First-principles data

PBEsol on r2SCAN+rVV10 geometries gives a free-standing (100) film of 6 cation layers cut from rutile (P42/mnm) TiO2 (2×2 cell, with 1 NH3 taken up on each face per 54 Å² cell) (remark: not checked against measurements; these methods wrongly put other TiO2 phases below rutile) an E$_{rel}$ (refs. bulk P42/mnm rutile and free NH$_{3}$, 0 K) of 123.5 meV per cation.